Computed values

With PET-OMat-S (machine-learned potential), we obtain for TaPtAl (space group I4mm, no. 107) an atomic volume of 15.8 Å3/atom.
Calculations on SnPbGe2Te6 (space group P312, no. 149) (under biaxial strain of +1% in the (0001) plane) with r2SCAN+rVV10 yield a lowest zone-center optical phonon frequency (negative if imaginary) of 25.06 cm⁻¹.